Task: estimate the r2SCAN result for InP (F-43m) (in hydrostatic tension).
Answer: ΔV/V_0 at an average linear strain of 0.8% 2.4 %, ΔV/V_0 at an average linear strain of 2% 6.1 %, ΔV/V_0 at an average linear strain of 4% 12.5 %, ΔV/V_0 at an average linear strain of 6% 19.1 %, ΔV/V_0 at an average linear strain of 8% 26.0 % and ΔV/V_0 at an average linear strain of 10% 33.1 %